Calculated properties

Q: What does r²SCAN give for SrCd3O4 in Cmmm?
A: The m*h,b is 0.57 m_0, the effective mass of holes in the c direction is 1.5 m_0 and the hole mass along the a-axis is 1.6 m_0.

Task: estimate the r²SCAN+SOC result for Ni5Pt in Cm, #8.
Answer: magnetocrystalline anisotropy K 0.80 MJ/m³, magnetic anisotropy energy (MAE) 0.069 meV per magnetic atom, magnetocrystalline anisotropy field μ₀H_A 2.9 T, κ (magnetic hardness) 1.46, theoretical maximum energy product 95 kJ/m³ and magnetic polarization J (spin only) 0.69 T

Task: estimate the r²SCAN+rVV10 result for Rb2OsO2Cl4 in I4/mmm, #139.
Answer: volume per atom 25 Å³ per atom

Q: What does r²SCAN give for K2Li2TiS4 in P42/mcm, #132?
A: The effective hole mass parallel to the ab plane is 1.5 m_0 and the effective mass of holes in the c direction is 1.0 m_0.

Task: estimate the r²SCAN result for KCeP2S6 in P21/c.
Answer: formation enthalpy -1.2 eV/atom

Q: What does r²SCAN give for Hf2VAl in P4/mmm, #123?
A: The Hf-site Vzz is -1.24 ×10²¹ V/m², the Hf quadrupolar asymmetry parameter ηQ is 0.00, the Hf quadrupolar coupling constant CQ (absolute value) is 101 MHz, the highest pure quadrupole resonance frequency of hafnium is 21.6 MHz, the V-site Vzz is 3.22 ×10²¹ V/m² and the V quadrupolar asymmetry parameter ηQ is 0.00.

Q: What does r²SCAN+rVV10 give for C4H7BF2N2O2 in P21/c, #14?
A: The B-site Vzz is 0.42 ×10²¹ V/m², the B quadrupolar asymmetry parameter ηQ is 0.36, the B quadrupolar coupling constant CQ (absolute value) is 0.416 MHz and the highest pure quadrupole resonance frequency of boron is 0.213 MHz.

Q: What does r²SCAN give for Cr2GaC in R-3m, #166?
A: The real permittivity ε′ at 633 nm is 2.2 and the optical dielectric constant (imaginary part, 633 nm) is 25.

Task: estimate the HSE06 result for CaFe2O4-type BaEr2O4 (remark: 4f levels left out).
Answer: calculated VBM–CBM gap 4.8 eV

Q: What does r²SCAN give for Y2IrAl4Ge2 in I4/mmm, #139?
A: The Y-site Vzz is 0.29 ×10²¹ V/m², the Y quadrupolar asymmetry parameter ηQ is 0.00, the Al-site Vzz is 4.49 ×10²¹ V/m², the Al quadrupolar asymmetry parameter ηQ is 0.93, the Al quadrupolar coupling constant CQ (absolute value) is 15.9 MHz and the highest pure quadrupole resonance frequency of aluminum is 4.26 MHz.

Task: estimate the r²SCAN result for Ti3ZnN in P63/mmc, #194.
Answer: volume-normalized absorption cross section of a small nanosphere in water (400–700 nm) 14 μm²/μm³ and volume-normalized absorption cross section of a small nanosphere in water (700–1350 nm) 4.1 μm²/μm³

Task: estimate the r²SCAN result for FeAu5 in P-62m, #189.
Answer: real permittivity ε′ at 633 nm -10 and optical dielectric constant (imaginary part, 633 nm) 15

Q: What does r²SCAN give for FeNiPd4 in Cmmm?
A: The Fe atomic magnetic moment μ(Fe) is 3.49 μ_B and the Ni atomic magnetic moment μ(Ni) is 1.00 μ_B.

Q: What does r²SCAN+rVV10 give for Y5Bi4P in I4/m, #87?
A: The ħω_p (intraband, unscreened) is 2.20 eV, the lowest plasmon frequency is 15.09 eV, the solar-weighted absorptance of an optically thick sample is 60 %, the luminous transmittance of a 10 nm thick film is 34 %, the hyperbolic bandwidth is 0.00 eV and the average imaginary part of the interband relative permittivity (800–2500 nm) is 9.5.

Q: What does r²SCAN+rVV10 shifted to the HSE06 gap give for C15H13N3 in P-1, #2?
A: The direct absorption edge (α = 1 μm⁻¹) is 3.87 eV, the calculated offset of the absorption onset above the band gap is 0.01 eV, the direct absorption edge (α = 10 μm⁻¹) is 3.87 eV, the direct optical absorption coefficient α at λ = 589 nm is 0.00 per μm and the ideal solar cell efficiency η (thickness L = 0.5 μm, direct absorption) is 0.1 %.

Task: estimate the r²SCAN result for HfAgAu in I4mm.
Answer: Hf atomic magnetic moment μ(Hf) 0.16 μ_B

Task: estimate the r²SCAN result for Sc6IrZn5 in Cmmm, #65.
Answer: ħω_p (intraband, unscreened) 3.42 eV, lowest of the three principal unscreened plasma energies 3.06 eV, lowest plasmon frequency 13.64 eV, solar-weighted absorptance of an optically thick sample 47 %, luminous transmittance of a 10 nm thick film 30 % and hyperbolic bandwidth 0.00 eV

Task: estimate the r²SCAN+U shifted to the HSE06 gap result for K2CrO3 in C2/c, #15.
Answer: index of refraction at 589 nm along a principal axis tilted 20° from a 1.75, b-axis refractive index at 589 nm 1.90 and 589 nm refractive index for polarization 27° off the c-axis 1.91

Q: What does r²SCAN+U+rVV10 give for Rb3NaTi2Cl9 in Cm, #8?
A: The volume per atom is 26 Å³ per atom.

Q: What does r²SCAN give for La2MgIr3Si4 in P-4m2, #115?
A: The La 5d orbital occupancy per atom is 2.3, the occupied La 5d band center relative to the Fermi level is -2.75 eV, the La 4f orbital occupancy per atom is 0.2, the occupied La 4f band center relative to the Fermi level is -2.00 eV, the Ir 5d orbital occupancy per atom is 8.1 and the occupied Ir 5d band center relative to the Fermi level is -2.97 eV.

Task: estimate the r²SCAN result for FeRh5Zn4 in P4/mmm, #123.
Answer: 3d-projected local density of states at the Fermi level per eV per iron atom 0.16, 4d-projected local density of states at the Fermi level per eV per rhodium atom 0.49 and 3d-projected local density of states at the Fermi level per eV per zinc atom 0.019

Q: What does r²SCAN give for HfPtGa in P-62c, #190?
A: The g(EF) is 0.34 per eV per atom.

Task: estimate the r²SCAN result for ScMgRh4Al2 in P4/mmm.
Answer: λ_dip (reflectance) 460 nm and reflectivity at the dip wavelength 37 %

Task: estimate the r²SCAN result for Y2Pt2Zn15 in R-3m.
Answer: hyperbolic bandwidth 0.00 eV and average imaginary part of the interband relative permittivity (800–2500 nm) 57

Task: estimate the HSE06 result for NaCu3MnSe4 in P-43m, #215.
Answer: calculated VBM–CBM gap 0.0 eV

Q: What does r²SCAN give for Mg6Rh5Pd in Cmmm, #65?
A: The ωp is 6.00 eV, the vF,rms is 6.88 ×10⁵ m/s, the ρλ is 9.76 ×10⁻¹⁶ Ω m², the lowest free-carrier plasma energy is 5.85 eV, the maximum Drude plasma frequency is 6.22 eV and the figure of merit ρλ along the optimal transport axis is 9.17 ×10⁻¹⁶ Ω m².

Q: What does r²SCAN give for CaSn3S4 in Cmmm, #65?
A: The L* is 70, the CIE 1976 a* coordinate is 0.00, the b* coordinate in CIELAB colour space is -2 and the C* is 2.

Q: What does r²SCAN give for Sr2CuGe2Si in Fmmm?
A: The Si 3p orbital occupancy per atom is 3.4 and the occupied Si 3p band center relative to the Fermi level is -2.68 eV.

Q: What does r²SCAN give for Ta3FeAl2C in Fd-3m, #227?
A: The closest Ta–C contact distance is 2.19 Å and the closest Fe–Al contact distance is 2.50 Å.

Task: estimate the r²SCAN result for CrFeSi2 in P21, #4.
Answer: closest Fe–Si contact distance 2.24 Å and closest Cr–Si contact distance 2.35 Å

Task: estimate the r²SCAN+U result for MnAlO3 in P-1.
Answer: convex hull distance ΔE_hull 45 meV per atom and mass per unit volume 4.58 g/cm^3

Q: What does r²SCAN+rVV10 give for LiCaI3 in P21/m, #11?
A: The Ca quadrupolar coupling constant CQ (absolute value) is 0.397 MHz and the highest pure quadrupole resonance frequency of calcium is 0.079 MHz.